Calculated properties

[DD-PBE0] interstitially incorporated O2 molecule in amorphous-phase Ga2O3, mean over sites beside voids, Fermi level at the conduction band minimum, against O2 gas (remark: a learned potential made the glass; not checked against measurements, and a related check on crystals missed; without dispersion): formation energy (charge 0) = 0.86 eV, formation energy (charge -1) = -0.56 eV, formation energy (charge -2) = -2.25 eV
[rev-vdW-DF2] surface-bound Al(N(CH3)2)2 on NiAl (110), Al/Ni-terminated (remark: this method missed its lab check): formation energy (against Al(s), CH4(g), NH3(g) and H2(g)) = 1.30 eV
[rev-vdW-DF2] atomic Si adsorbed on Si-terminated CoSi2(111) (remark: this method missed its lab check): formation energy (against SiH4(g) and H2(g)) = -0.27 eV
[optB88-vdW//rev-vdW-DF2] SiF2CH3 adsorbed on the Si-terminated (112) surface of tetragonal MoSi2 (remark: the same calculation in rev-vdW-DF2 missed its lab check): formation energy (against CH4(g), SiH4(g), HF(g) and H2(g)) = -3.35 eV
[HSE06 hybrid DFT] nitrogen substituting for oxygen in amorphous indium gallium zinc oxide (In:Ga:Zn = 4:2:3), at an O site originally bonded to Ga at 1.82 Å, Zn at 1.97 Å, Zn at 2.02 Å, In at 2.26 Å, Fermi level at the conduction band minimum, against ½N2 and ½O2 (remark: a learned potential made the glass; not checked against measurements, and a related check on crystals missed; one site in one model): formation energy (charge +1) = 5.95 eV, formation energy (charge -1) = 4.14 eV
[r2SCAN meta-GGA] F_O in amorphous In-Zn oxide (In:Zn = 5:1), at an O site originally bonded to In at 2.08 Å, In at 2.17 Å, In at 2.28 Å, In at 2.29 Å, Fermi level at the conduction band minimum, against ½F2 and ½O2 (remark: a learned potential made the glass; not checked against measurements; one site in one model; in a larger cell the conduction band may take its electrons): formation energy (charge -1) = -0.22 eV
[RPBE//rev-vdW-DF2] Co(CH3CH(CH3)NCHCNCH(CH3)CH3) adsorbed on Co/Si-terminated CoSi(100) precovered with 12.8 Si per nm², 1.56 nm² cell (remark: the same calculation in rev-vdW-DF2 missed its lab check on clean surfaces): formation energy (against Co(s), CH4(g), NH3(g) and H2(g)) = 8.98 eV, change in adsorption energy from the clean surface (positive if weaker) = -0.59 eV
[rev-vdW-DF2] AlH2(N(CH3)3) adsorbed on Al/Sc-terminated Al3Sc(111) (remark: this method missed its lab check): formation energy (against Al(s), CH4(g), NH3(g) and H2(g)) = 1.07 eV
[optB88-vdW//rev-vdW-DF2] atomic Ir adsorbed on Ir(111) precovered with 9.7 O per nm², 1.03 nm² cell (remark: the same calculation in rev-vdW-DF2 missed its lab check on clean surfaces; the layer rearranges into a higher form than its reference, and a lower one may exist; the search may have missed a lower arrangement of the layer): formation energy (against Ir(s)) = 0.95 eV, change in adsorption energy from the clean surface (positive if weaker) = -0.78 eV
[optB88-vdW//rev-vdW-DF2] SiCl2SiCl3 adsorbate on (021)-oriented C49 TiSi2 terminated by its Si plane (lattice constants a < c < b) (remark: the same calculation in rev-vdW-DF2 missed its lab check): formation energy (against HCl(g), SiH4(g) and H2(g)) = -5.18 eV
[optB88-vdW//rev-vdW-DF2] Ta(CH2) adsorbed on Si-terminated TaSi2(10-12) (remark: the same calculation in rev-vdW-DF2 missed its lab check): formation energy (against Ta(s), CH4(g) and H2(g)) = 1.14 eV
[RPBE//rev-vdW-DF2] NiCl on (010)-oriented NiSi with a mixed Ni/Si terminating layer (crystal axes chosen so that b < a < c) (remark: the same calculation in rev-vdW-DF2 missed its lab check): formation energy (against Ni(s), HCl(g) and H2(g)) = -1.26 eV
[r2SCAN meta-GGA] near-interface O vacancy in SiO2/4H-SiC(1-100), 1.2 Å into the amorphous SiO2 from interface 2, at a site bonded to 2 Si, Fermi level at the VBM of 4H-SiC, against O2 molecules (remark: one site in one model; not checked against measurements): formation energy (charge +2) = 6.48 eV, formation energy (charge +1) = 6.19 eV, formation energy (charge 0) = 5.96 eV
[RPBE//rev-vdW-DF2] AlH3F adsorbed on the (110) facet of Al3Ti with Al as the terminating layer (remark: the same calculation in rev-vdW-DF2 missed its lab check; some starts fell apart, so it may be short-lived): formation energy (against Al(s), HF(g) and H2(g)) = -1.66 eV
[HSE06 (relaxed in HSE06)] oxygen interstitial (O_i) in amorphous In-Zn oxide with In:Zn = 1:2, at a site where it rests at charge 0 as a peroxide ion, with O bonded to In at 2.18 Å, In at 2.23 Å, In at 2.32 Å, and O bonded to Zn at 2.02 Å, Zn at 2.05 Å, Zn at 2.27 Å, Fermi level at the conduction band minimum, against ½O2 (remark: a learned potential made the glass; not checked against measurements, and a related check on crystals missed; one site in one model; includes a lasting rearrangement of the glass; a lower form of another sort isn't counted): formation energy (charge -1) = 0.59 eV
[r2SCAN+rVV10//rev-vdW-DF2] CH3C(C)CH3 on the (0001) surface of ruthenium (remark: the same calculation in rev-vdW-DF2 missed its lab check): formation energy (against CH4(g) and H2(g)) = 2.41 eV
[optB88-vdW//rev-vdW-DF2] CH2NH2 adsorbed on Si-terminated NiSi2(111) (remark: the same calculation in rev-vdW-DF2 missed its lab check): formation energy (against CH4(g), NH3(g) and H2(g)) = 0.52 eV
[r2SCAN+rVV10//rev-vdW-DF2] Ta((CH3)3CN)(NH3) adsorbed on N-terminated ε-TaN(10-11) (remark: the same calculation in rev-vdW-DF2 missed its lab check): formation energy (against Ta(s), CH4(g), NH3(g) and H2(g)) = 0.64 eV
[optB88-vdW//rev-vdW-DF2] Hf(NH3) adsorbed on Hf/N-terminated HfN(100) (remark: the same calculation in rev-vdW-DF2 missed its lab check; the program warned about an electronic state): formation energy (against Hf(s) and NH3(g)) = 1.07 eV
[optB88-vdW//rev-vdW-DF2] Co(CH3N(CH3)CH2CHN(CH3)CH3)Cl2* on Al–Co-terminated CoAl(110) (remark: the same calculation in rev-vdW-DF2 missed its lab check; some starts fell apart, so it may be short-lived): formation energy (against Co(s), CH4(g), NH3(g), HCl(g) and H2(g)) = 3.01 eV
[r2SCAN meta-GGA] a-In-Ga-Zn-O (In:Ga:Zn = 5:1:3) containing an H_i defect, mean over sites, Fermi level at the conduction band minimum, against ½H2 (remark: a learned potential made the glass; not checked against measurements): formation energy (charge +1) = -1.18 eV, formation energy (charge -1, counting only the hydride at -1) = 1.54 eV
[rev-vdW-DF2] Al(N(CH3)2)(iPr-amd) adsorbed on Al-terminated θ-CuAl2(001), iPr-amd: N,N'-diisopropylacetamidinate (remark: this method missed its lab check): formation energy (against Al(s), CH4(g), NH3(g) and H2(g)) = 5.57 eV
[r2SCAN meta-GGA] N on O's site in amorphous In-Zn oxide (In:Zn = 1:1), at an O site originally bonded to Zn at 1.95 Å, In at 2.07 Å, Zn at 2.08 Å, In at 2.14 Å, Fermi level at the conduction band minimum, against ½N2 and ½O2 (remark: a learned potential made the glass; not checked against measurements, and a related check on crystals missed; one site in one model): formation energy (charge +1) = 5.58 eV, formation energy (charge -1) = 4.27 eV
[HSE06 hybrid DFT] a-In-Ga-Zn-O (In:Ga:Zn = 2:2:1) containing an F_i defect, mean over sites, Fermi level at the conduction band minimum, against ½F2 (remark: a learned potential made the glass; not checked against measurements): formation energy (charge -1) = -3.19 eV